Computed values

When an I atom (bonded to Ti, and to Al of the surface; I-Ti 2.88 Å, I-surface Al 2.61 Å) of intact adsorbed TiI4 on Al₂O₃(0001) (α phase, clean surface) (θ = 0.73 nm⁻²) is calculated with r2SCAN+rVV10 (remark: partly dissociated, with a bond stretched by over 18%; at best metastable, as a reacted form is lower), the height above the adsorbate-free surface's top heavy atom is 2.9 Å.
When a Cl atom (bonded to Mo, and to Y of the surface; Cl-Mo 2.67 Å, Cl-surface Y 2.77 Å) of intact adsorbed MoO2Cl2 on bixbyite Y₂O₃ exposing an adsorbate-free (111) plane (θ = 0.52 nm⁻²) is calculated with r2SCAN+rVV10 (remark: partly dissociated, with a bond stretched by over 18%; at best metastable, as a reacted form is lower), the height above the adsorbate-free surface's top heavy atom is 1.3 Å.